## clean Ru(0001) vs. amorphous SiO2 with 4.1 OH/nm², initial uptake of bis(ethylcyclopentadienyl)ruthenium after the inhibitor hexamethyldisilazane (100 Pa; a layer with a one-molecule gap in each cell wherever it stays), precursor at 10 Pa
transition-state theory on rev-vdW-DF2//r²SCAN+rVV10 (no better than guessing on published processes) results
remark: this method missed its lab check on sticking probabilities; first steps on ideal surfaces, not a film's selectivity; one patch of a glass that a learned potential made; the reference surface relaxed to a lower form; the slab has a lower form; this approach missed its lab check on selectivity; uptake on Ru(0001) may be too high; uptake on SiO2 may be too high
orders of magnitude by which uptake on Ru(0001) is faster than on SiO2 at 150 °C: 28.0
orders of magnitude by which uptake on Ru(0001) is faster than on SiO2 at 250 °C: 24.0